Calculated properties

crystal & symmetry & case & functional & remark & overall energy of reaction per atom etched [eV] \\
\hline
bulk NiCl2 & R-3m & etch reaction NiCl2(s) + 2 Htfac(g) → Ni(tfac)2(g) + 2 HCl(g) (tfac = trifluoroacetylacetonate) & HSE06-D3(BJ)//r2SCAN+rVV10 & only r2SCAN+rVV10 has a lab check's verdict; another spin state is close in energy & 2.20 \\
bulk crystalline In2O3 & Ia-3 & etch reaction 1/2 In2O3(s) + 3 HCl(g) + 2 NH3(g) → InCl3(NH3)2(g) + 1.5 H2O(g) & ωB97M-V//r2SCAN+rVV10 & only r2SCAN+rVV10 has a lab check's verdict & -2.41 \\
ScF3(100) at its sixfold site & - & reaction Sc* + 3 F* + 2 SiI4(g) → Sc vacancy + ScFI2(g) + 2 SiFI3(g) at a top Sc atom (originally bonded to 6 F), 1.62 nm² cell & r2SCAN+rVV10 & this method missed its lab check on which materials etch; includes a rearrangement of the surface; the vacancy's form may be peculiar to r2SCAN+rVV10 & 3.80 \\
MgF2(110) & - & reaction Mg* + 2 F* + SiI4(g) → Mg vacancy + MgFI(g) + SiFI3(g) at a top Mg atom (originally bonded to 5 F), simulation cell with a 1.58 nm² cross-section parallel to the surface & ωB97M-V//r2SCAN+rVV10 & r2SCAN+rVV10 missed its lab check on which materials etch & 5.09 \\
bulk crystalline LaF3 & P-3c1 & etch reaction LaF3(s) + HI(g) → LaF2I(g) + HF(g) & HSE06-D3(BJ)//r2SCAN+rVV10 & only r2SCAN+rVV10 has a lab check's verdict & 4.29 \\
amorphous-state GaF3 & - & reaction Ga* + 3 F* + Sn(acac)2(g) → Ga vacancy + GaF2(acac)(g) + SnF(acac)(g) at a top Ga atom (originally bonded to 5 F), simulation cell with a 1.39 nm² cross-section parallel to the surface & rev-vdW-DF2//r2SCAN+rVV10 & r2SCAN+rVV10 missed its lab check on which materials etch; one site of one small amorphous model & 1.28 \\
amorphous HfO2 surface with an F coverage of 6.7 nm⁻² & - & reaction Hf* + 4 F* + 3 CH3OH(g) → Hf vacancy + HfF(OCH3)3(g) + 3 HF(g) at a top Hf atom (originally bonded to 5 F and 1 O), simulation cell with a 1.19 nm² cross-section parallel to the surface & RPBE//r2SCAN+rVV10 & r2SCAN+rVV10 missed its lab check on which materials etch; one patch of a glass that a learned potential made; the surface is metastable, as it has a lower form & 3.00 \\
fluorinated α-Al2O3(0001), with 10.2 F per nm² & - & reaction Al* + 3 F* + CO(g) → Al vacancy + AlF3(CO)(g) at a top Al atom (originally bonded to 3 F and 3 O), in a rebuilt form of the surface, 1.37 nm² cell & rev-vdW-DF2//r2SCAN+rVV10 & not checked against measurements; the starting site has a lower form; the surface has many rebuilt forms, and lower ones may exist & 3.38 \\
amorphous HfF4 & - & reaction Hf* + 4 F* + 2 Hhfac(g) → Hf vacancy + HfF2(hfac)2(g) + 2 HF(g) at a top Hf atom (originally bonded to 6 F), 1.39 nm² cell & RPBE//r2SCAN+rVV10 & r2SCAN+rVV10 missed its lab check on which materials etch; one site of one small amorphous model & 1.04 \\
bulk crystalline AlF3 & R-3c & etch reaction AlF3(s) + 3 C2H6(g) → Al(C2H5)3(g) + 3 HF(g) & ωB97M-V//r2SCAN+rVV10 & only r2SCAN+rVV10 has a lab check's verdict & 9.33 \\
Rh(111) slab with an adatom & - & reaction Rh* + Hhfac(g) → Rh(hfac)(g) + 0.5 H2(g) at the added Rh atom (originally bonded to 3 Rh), simulation cell with a 1.55 nm² cross-section parallel to the surface & r2SCAN+rVV10 & not checked against measurements; a structure isn't fully relaxed; another spin state is close in energy; r2SCAN+rVV10's magnetism here may be an artefact & 2.42 \\
fluorinated (10-10) facet of wurtzite-phase ZnO carrying 11.9 F per square nanometre & - & reaction Zn* + 2 F* + 2 HBr(g) → Zn vacancy + ZnBr2(g) + 2 HF(g) at a top Zn atom (originally bonded to 4 F and 1 O), simulation cell with a 1.34 nm² cross-section parallel to the surface & r2SCAN+rVV10 & this method missed its lab check on which materials etch; the surface is metastable, as it has a lower form & 1.11 \\
fluorinated β-Ga2O3(010) with 11.6×10¹⁴ F/cm² & - & reaction Ga* + 3 F* + N2H4(g) → Ga vacancy + GaF3(N2H4)(g) at a top Ga atom (originally bonded to 3 F and 2 O), simulation cell with a 1.37 nm² cross-section parallel to the surface & HSE06-D3(BJ)//r2SCAN+rVV10 & not checked against measurements; the surface is metastable, as it has a lower form & 2.67 \\
β-ZrF4(100) slab with one ZrF4 unit added & - & reaction Zr* + 4 F* + 4 CH4(g) → Zr(CH3)4(g) + 4 HF(g) at the added Zr atom (originally bonded to 6 F), simulation cell with a 1.54 nm² cross-section parallel to the surface & ωB97M-V//r2SCAN+rVV10 & r2SCAN+rVV10 missed its lab check on which materials etch & 11.88 \\
bulk crystalline MgCl2 & R-3m & etch reaction MgCl2(s) + 2 CH3CN(g) → MgCl2(CH3CN)2(g) & r2SCAN+rVV10 & - & 0.72 \\
bulk crystalline PbF2 & Fm-3m & etch reaction PbF2(s) + CH4(g) → PbF(CH3)(g) + HF(g) & RPBE//r2SCAN+rVV10 & only r2SCAN+rVV10 has a lab check's verdict & 2.99 \\
bulk crystalline CoO & Fm-3m & etch reaction CoO(s) + 2 Hacac(g) → Co(acac)2(g) + H2O(g) & RPBE//r2SCAN+rVV10 & only r2SCAN+rVV10 has a lab check's verdict; another spin state is close in energy & -0.55 \\
fluorinated m-HfO2(-111) with 18.3 F/nm² & - & reaction Hf* + 4 F* + 2 SiBr4(g) → Hf vacancy + HfF2Br2(g) + 2 SiFBr3(g) at a top Hf atom (originally bonded to already come out onto the surface, 6.3 Å from its site, and has 6 F), with surface reconstruction, 1.31 nm² surface cell & HSE06-D3(BJ)//r2SCAN+rVV10 & r2SCAN+rVV10 missed its lab check on which materials etch; the surface has many rebuilt forms, and lower ones may exist; the surface is metastable, as it has a lower form & 2.05 \\
bulk crystalline CaF2 & Fm-3m & etch reaction CaF2(s) + HCl(g) → CaFCl(g) + HF(g) & r2SCAN+rVV10 & - & 4.35 \\
amorphous-state ZrF4 & - & reaction Zr* + 4 F* + 3 CH4(g) → Zr vacancy + ZrF(CH3)3(g) + 3 HF(g) at a top Zr atom (originally bonded to 6 F), simulation cell with a 1.39 nm² cross-section parallel to the surface & ωB97M-V//r2SCAN+rVV10 & r2SCAN+rVV10 missed its lab check on which materials etch; one site of one small amorphous model & 10.26 \\
bulk crystalline CuCl2 & C2/m & etch reaction CuCl2(s) + 2 HBr(g) → CuBr2(g) + 2 HCl(g) & RPBE//r2SCAN+rVV10 & only r2SCAN+rVV10 has a lab check's verdict & 0.07 \\
CdF2(111) & - & reaction Cd* + 2 F* + CH4(g) → Cd vacancy + CdF(CH3)(g) + HF(g) at a top Cd atom (originally bonded to 7 F), simulation cell with a 1.50 nm² cross-section parallel to the surface & HSE06-D3(BJ)//r2SCAN+rVV10 & r2SCAN+rVV10 missed its lab check on which materials etch & 4.57 \\
YF3(010) & - & reaction Y* + 3 F* + C2H6(g) → Y vacancy + YF2(C2H5)(g) + HF(g) at a top Y atom (originally bonded to 8 F), simulation cell with a 1.66 nm² cross-section parallel to the surface & ωB97M-V//r2SCAN+rVV10 & r2SCAN+rVV10 missed its lab check on which materials etch & 9.36 \\
SnF4(001) & - & reaction Sn* + 4 F* + 4 HCl(g) → Sn vacancy + SnCl4(g) + 4 HF(g) at a top Sn atom (originally bonded to 6 F), simulation cell with a 1.65 nm² cross-section parallel to the surface & HSE06-D3(BJ)//r2SCAN+rVV10 & r2SCAN+rVV10 missed its lab check on which materials etch & 2.21 \\
InF3(01-12) & - & reaction In* + 3 F* + 3 SiBr4(g) → In vacancy + InBr3(g) + 3 SiFBr3(g) at a top In atom (originally bonded to 6 F), simulation cell with a 1.17 nm² cross-section parallel to the surface & ωB97M-V//r2SCAN+rVV10 & r2SCAN+rVV10 missed its lab check on which materials etch & 0.73 \\